| Compound | Case | Method | Remark | Root-mean-square radius of the extra electron's orbital in the relaxed anion [Å] |
|---|---|---|---|---|
| gaseous SiMe(OH)2 | name: dihydroxo(methyl)silicon | ωB97M-V//ωB97X-D3(BJ) | - | 1.9 |
| gaseous ZnMe(SiCl3) | name: methyl(trichlorosilyl)zinc | ωB97M-V//ωB97X-D3(BJ) | - | 2.4 |
| gaseous AlMe(NMe2)2 | name: bis(dimethylamido)(methyl)aluminium | ωB97M-V//ωB97X-D3(BJ) | the ion is at best metastable | 2.6 |
| gaseous AlMe2(OEt) | name: ethoxodimethylaluminium | ωB97M-V//ωB97X-D3(BJ) | the ion is at best metastable | 2.6 |
| gaseous GaMe(OH)2 | name: dihydroxo(methyl)gallium | ωB97M-V//ωB97X-D3(BJ) | - | 2.2 |
| gaseous In(CF3)3 | name: tris(trifluoromethyl)indium | ωB97M-V//ωB97X-D3(BJ) | - | 1.9 |
| gaseous Ru(allyl)Cl(CO)2 | name: (allyl)dicarbonylchlororuthenium | ωB97M-V//ωB97X-D3(BJ) | - | 1.9 |
| gaseous AlMe2(SH) | name: dimethyl(sulfanyl)aluminium | ωB97M-V//ωB97X-D3(BJ) | - | 2.5 |
| gaseous MoH(CO)3 | name: tricarbonylhydridomolybdenum | ωB97M-V//ωB97X-D3(BJ) | - | 2.1 |
| gaseous GaMe2F | name: fluorodimethylgallium | ωB97M-V//ωB97X-D3(BJ) | - | 2.2 |
| gaseous Mo(NCMe)2 | name: bis(acetonitrile)molybdenum | ωB97M-V//ωB97X-D3(BJ) | spin-contaminated | 1.9 |
| gaseous AlMe(nPr) | name: methyl(propyl)aluminium | ωB97M-V//ωB97X-D3(BJ) | - | 2.2 |
| gaseous Mo(PF3)3 | name: tris(trifluorophosphine)molybdenum | ωB97M-V//ωB97X-D3(BJ) | - | 2.0 |
| gaseous AlMe2(CH2tBu) | name: dimethyl(neopentyl)aluminium | ωB97M-V//ωB97X-D3(BJ) | the ion is at best metastable | 2.6 |
| gaseous Mo(CO)3(PF3) | name: tricarbonyl(trifluorophosphine)molybdenum | ωB97M-V//ωB97X-D3(BJ) | - | 2.2 |
| gaseous RhCl(CO)2 | name: dicarbonylchlororhodium | ωB97M-V//ωB97X-D3(BJ) | - | 1.8 |
| gaseous ZrF4(PH3) | name: tetrafluoro(phosphine)zirconium | ωB97M-V//ωB97X-D3(BJ) | - | 2.1 |
| gaseous IrI(CO)3 | name: tricarbonyliodoiridium | ωB97M-V//ωB97X-D3(BJ) | - | 2.3 |
| gaseous AlMe2(OtBu) | name: (tert-butoxo)dimethylaluminium | ωB97M-V//ωB97X-D3(BJ) | the ion is at best metastable | 2.6 |
| gaseous SiMe2(OSiMe3) | name: dimethyl(trimethylsiloxo)silicon | ωB97M-V//ωB97X-D3(BJ) | - | 1.9 |
| gaseous ZnEt(SiMe3) | name: ethyl(trimethylsilyl)zinc | ωB97M-V//ωB97X-D3(BJ) | the ion is at best metastable | 2.7 |
| gaseous SnMe3Ph | name: trimethyl(phenyl)tin | ωB97M-V//ωB97X-D3(BJ) | the ion is at best metastable | 2.6 |
| gaseous AlMe2(SiCl3) | name: dimethyl(trichlorosilyl)aluminium | ωB97M-V//ωB97X-D3(BJ) | - | 2.2 |
| gaseous AlMe(OMe)2 | name: dimethoxo(methyl)aluminium | ωB97M-V//ωB97X-D3(BJ) | the ion is at best metastable | 2.4 |